Computed values

Calculations on Fe (elemental iron) (space group Im3̄m, #229) (under uniaxial tension along [100], all other stress components relaxed) with DFT (PBEsol) yield an interatomic distance for the most elongated Fe–Fe neighbor pair under 12.5% tensile strain of 3.137 Å, an interatomic distance for the most elongated Fe–Fe neighbor pair under 15% tensile strain of 3.206 Å, an interatomic distance for the most elongated Fe–Fe neighbor pair under 16.2% tensile strain of 3.241 Å, an interatomic distance for the most elongated Fe–Fe neighbor pair under 17.5% tensile strain of 3.276 Å, an interatomic distance for the most elongated Fe–Fe neighbor pair under 18.6% tensile strain of 3.305 Å and an interatomic distance for the most elongated Fe–Fe neighbor pair under 20% tensile strain of 3.346 Å.